Simulation summary

Task: estimate the rev-vdW-DF2 result for low quartz (SiO2).
Answer: energy difference E(C2/c) − E(this phase) 0.002 eV per atom and energy difference E(P3121) − E(this phase) 0.000 eV per atom